Formula  Space group  System  Theory  Remark  Result
MnHgTe2(11-20) surface  R-3m  7.6 Å film  GGA-PBEsol  -  ⟨dNN⟩ 2.712 Å; height difference between the highest and lowest nuclei in the film 6.124 Å; closest atom–atom distance 2.544 Å
α-quartz GeO2(10-11) surface  P3_121  13.8 Å film  HSE06  -  ⟨dNN⟩ 1.708 Å; height difference between the highest and lowest nuclei in the film 12.50 Å; closest atom–atom distance 1.630 Å
Nb2CN(110) surface  Cmc2_1  8.2 Å film  r²SCAN  -  ⟨dNN⟩ 2.141 Å; height difference between the highest and lowest nuclei in the film 7.123 Å; closest atom–atom distance 2.066 Å
TlCuBiCl6(100) surface  C2  3.5 Å film  HSE06  -  ⟨dNN⟩ 2.441 Å; height difference between the highest and lowest nuclei in the film 3.083 Å; closest atom–atom distance 2.210 Å
hexagonal ZnIn2S4  P6_3mc  two-dimensional crystal, 2 layers  rev-vdW-DF2  -  ⟨dNN⟩ 2.444 Å; height difference Δz between the highest and lowest atoms 22.06 Å; mean layer spacing 12.53 Å
ZrCuAl(11-20) surface  P-6m2  6.3 Å film  r²SCAN  -  ⟨dNN⟩ 2.567 Å; height difference between the highest and lowest nuclei in the film 4.438 Å; closest atom–atom distance 2.392 Å
Zr3Ti2N5  I4/mmm  (110) surface, 8.9 Å film  r²SCAN  -  ⟨dNN⟩ 2.115 Å; height difference between the highest and lowest nuclei in the film 6.837 Å; closest atom–atom distance 1.978 Å
TiRuO4  P21/c  (001) surface, 7.3 Å film  r²SCAN  -  ⟨dNN⟩ 1.880 Å; height difference between the highest and lowest nuclei in the film 6.307 Å; closest atom–atom distance 1.836 Å
Mn4Fe2PtNi3(110) surface  P4mm  8.1 Å film  GGA-PBEsol  doubtful  ⟨dNN⟩ 2.382 Å; height difference between the highest and lowest nuclei in the film 6.643 Å; closest atom–atom distance 2.277 Å
MnV2S6  C2/m  sheet, 2 layers  rVV10  doubtful  ⟨dNN⟩ 2.317 Å; height difference Δz between the highest and lowest atoms 8.963 Å; mean layer spacing 5.971 Å
Ag2SnS2Se  Cmc21  (100) surface, 6.1 Å film  HSE06  -  ⟨dNN⟩ 2.410 Å; height difference between the highest and lowest nuclei in the film 4.206 Å; closest atom–atom distance 2.380 Å
MgLaNO(100) surface  Pca2_1  8.5 Å film  HSE06  -  ⟨dNN⟩ 2.082 Å; height difference between the highest and lowest nuclei in the film 7.030 Å; closest atom–atom distance 1.900 Å
Cd2HgO3  R-3m  (11-20) surface, 6.8 Å film  HSE06  -  ⟨dNN⟩ 2.082 Å; height difference between the highest and lowest nuclei in the film 5.623 Å; closest atom–atom distance 1.959 Å
MnFeGa  I4mm  (110) surface, 5.5 Å film  GGA-PBEsol  doubtful  ⟨dNN⟩ 2.386 Å; height difference between the highest and lowest nuclei in the film 4.238 Å; closest atom–atom distance 2.327 Å
Ti3Nb3GeSi2(10-10) surface  P-62m  5.9 Å film  r²SCAN  -  ⟨dNN⟩ 2.585 Å; height difference between the highest and lowest nuclei in the film 4.369 Å; closest atom–atom distance 2.531 Å
Zr4PtSi  P4/mcc  (101) surface, 4.2 Å film  r²SCAN  -  ⟨dNN⟩ 2.706 Å; height difference between the highest and lowest nuclei in the film 2.698 Å; closest atom–atom distance 2.593 Å